Calculated properties

orthorhombic LaCrGe2 (Cmcm) (+2.25% shear strain between [100] and [001]) was studied in WC, where its D(E) averaged from about 0.2 eV below to about 0.2 eV above EF equals 0.581 states/eV per atom, its degree of spin polarisation around EF equals -12.02 % and its largest local magnetic moment (spin contribution) equals 3.290 μB.

Within DFT (PBE), Pd3Ru3GeSi2 (P-6) (on the lattice of Pd3Ni3GeSi2) is found to have a D(E) averaged from about 0.2 eV below to about 0.2 eV above EF of 0.875 states/eV per atom.

monoclinic TaSbS5 (Pm) (at 12 GPa) was studied in DFT (PBE), where its D(E) averaged from about 0.2 eV below to about 0.2 eV above EF equals 0.253 states/eV per atom.

δ′-niobium(III) nitride (P63/mmc) (started as P63/mmc) was studied in DFT (LDA), where its D(E) averaged from about 0.2 eV below to about 0.2 eV above EF equals 0.212 states/eV per atom and its mean Fermi speed equals 4.513 10⁵ m/s.

Within DFT (PBE), YPt2Sb2 (I4/mmm) is found to have a D(E) averaged from about 0.2 eV below to about 0.2 eV above EF of 0.357 states/eV per atom.

rhombohedral Li4Ag2ZnSn (R3m) (on the lattice of Li4Ag2ZnGe) was studied in DFT (PBEsol), where its D(E) averaged from about 0.2 eV below to about 0.2 eV above EF equals 0.265 states/eV per atom.

tetragonal Fe2CoAl (P4/mmm) was studied in DFT (PBE), where its D(E) averaged from about 0.2 eV below to about 0.2 eV above EF equals 0.925 states/eV per atom, its mean Fermi speed equals 2.482 10⁵ m/s, its degree of spin polarisation around EF equals -59.90 % and its largest local magnetic moment (spin contribution) equals 2.095 μB.

trigonal PbSi3C3Sn (P3m1) (+1.5% shear strain between [1-100] and [0001]) was studied in rVV10, where its D(E) averaged from about 0.2 eV below to about 0.2 eV above EF equals 0.213 states/eV per atom, its strain energy equals -0.232 meV atom⁻¹ and its σ_shear equals -0.255 GPa.

trigonal Ge3SiC2 (P3m1) was studied in DFT (LDA), where its D(E) averaged from about 0.2 eV below to about 0.2 eV above EF equals 0.303 states/eV per atom.

Within DFT (LDA), trigonal HfNb3Mo2C3 (P3m1) is found to have a D(E) averaged from about 0.2 eV below to about 0.2 eV above EF of 0.494 states/eV per atom.

tetragonal La2TiFeO6 (P4/mmm) was studied in DFT (PBEsol), where its D(E) averaged from about 0.2 eV below to about 0.2 eV above EF equals 0.310 states/eV per atom, its degree of spin polarisation around EF equals -41.20 % and its largest local magnetic moment (spin contribution) equals 3.004 μB.

orthorhombic TaNbCN (Pmm2) (+2% uniaxial strain along [010], other dimensions held) was studied in DFT (PBEsol), where its D(E) averaged from about 0.2 eV below to about 0.2 eV above EF equals 0.551 states/eV per atom.

trigonal Mo4BCP2 (P-3m1) was studied in DFT (PBE), where its D(E) averaged from about 0.2 eV below to about 0.2 eV above EF equals 0.686 states/eV per atom.

Within DFT (PBE), hexagonal BiVTe4 (P-6m2) is found to have a D(E) averaged from about 0.2 eV below to about 0.2 eV above EF of 0.581 states/eV per atom, a degree of spin polarisation around EF of -26.53 % and a largest local magnetic moment (spin contribution) of 0.853 μB.

Within DFT (PBEsol), TaNbC2 (Pmma) (on the lattice of TaNbN2) is found to have a D(E) averaged from about 0.2 eV below to about 0.2 eV above EF of 0.493 states/eV per atom, a shear modulus (VRH average) of 155.6 GPa, a Young's modulus (Voigt–Reuss–Hill average) of 412.2 GPa, a Voigt-Reuss-Hill Poisson ratio ν_VRH of 0.325, a polycrystalline longitudinal sound velocity of 7.113 km/s and a polycrystalline shear wave velocity of 3.623 km/s.

Within DFT (LDA), cubic Ga4N (P-43m) is found to have a D(E) averaged from about 0.2 eV below to about 0.2 eV above EF of 0.491 states/eV per atom.